formula	space group	system	method	remark	result	lab value
ZrVO4	Pc	-	r²SCAN+rVV10	-	magnetic moment per atom 0.17 μ_B/atom	-
Zr6AlGa2N3	C2/m	-	LDA (VWN)	doubtful: it includes the strain energy of another functional's geometry	mixing enthalpy with respect to R-3m Zr2GaN and R-3m Zr2AlN 3.440 meV atom⁻¹	-
CdSn2I4Br2	C2/m	-	rVV10	-	mean I–neighbor distance (3 nearest neighbors) 3.164 Å; mean Br–neighbor distance (3 nearest neighbors) 2.985 Å	-
MnRhPtSn	F-43m	-	hybrid DFT (HSE06)	-	frequency of the lowest Γ-point optical mode (negative values denote imaginary frequencies) 116.7 cm-1	-
K2RhO2F	P-3m1	-	DFT (PBEsol)	-	formation energy -1.62 eV atom⁻¹	-
CaZnOTe	P6_3mc	in the unit cell of SrZnOTe	DD-RSH-CAM	-	calculated direct band gap 2.774 eV	-
Ta2WN3	R32	-	DFT (r2SCAN)	-	crystal density 15.33 g/cm^3; avg. NN distance rNN 2.213 Å; lattice parameter along the a axis 5.056 Å; c lattice constant 8.629 Å; mean W–neighbor distance (6 nearest neighbors) 2.217 Å; mean Ta–neighbor distance (6 nearest neighbors) 2.215 Å	-
PbGe2Si2	R3m	-	vdW-DF3-opt1	doubtful: it includes the strain energy of another functional's geometry	formation energy 0.25 eV atom⁻¹	-
NaCuC2	P4/mmm	uniaxial strain ε = +1% along [100]	DFT (PBEsol)	without LO-TO splitting	highest phonon wavenumber at q = 0 (without LO–TO splitting) 1966 cm-1	-
1T-PtSe2	P-3m1	on the lattice of CrSe2	HLE17	-	calculated bandgap energy 0.32 eV	PtSe2 (1T, P-3m1): band gap 0.62 eV (film, bilayer, scanning tunneling spectroscopy)
K2Ag2TiS4	C222	-	DFT (LDA)	-	frequency of the lowest Γ-point optical mode (negative values denote imaginary frequencies) 37.51 cm-1	-
CrB-type yttrium monosilicide	-	uniaxial strain ε = -0.8% along [100]	r²SCAN+D3(BJ)-ATM	-	density of states within about 0.2 eV of the Fermi energy 0.484 states/eV per atom; Fermi velocity averaged over the Fermi surface 4.712 10⁵ m/s; strain energy per atom 0.691 meV atom⁻¹; σ_uniaxial (tensile > 0) -1.238 GPa	-
RbSnTe2F	P2_1/m	in the unit cell of RbSnSe2F	SCAN+rVV10	-	calculated bandgap energy 0.00 eV	-
Ta4Se3S5	P3m1	-	HSE06+D3(BJ)	-	formation energy -1.12 eV atom⁻¹	-
Pb3Sn3SeS5	Cm	-1.5% biaxial strain in the (100) plane	DFT (LDA)	-	cell volume per atom 24.5 Å^3/atom	-
Ti4Co3Cu	Pmmm	-	DFT (r2SCAN)	doubtful	calculated bandgap energy 0.00 eV	-